When Co4CuZr5 [P4/mmm, tetragonal] is calculated with PET-OMat-S (machine-learned potential), the lowest optical phonon at the zone centre (negative if imaginary) is 37.36 cm⁻¹. We ran SCAN+rVV10 on Al2GaN6Sc3 [P3m1, trigonal] (constrained to the In3GaAl2N6 lattice) and found that its calculated band gap is 3.20 eV. When In3AlN2As2 [Cm] is calculated with HSE06, the density of states within about 0.2 eV of the Fermi level is 0.018 states/eV per atom. When tetragonal BaO2 [I4/mmm, tetragonal] (+0.75% strain applied along the [110] axis) is calculated with SCAN0, the calculated band gap is 4.79 eV.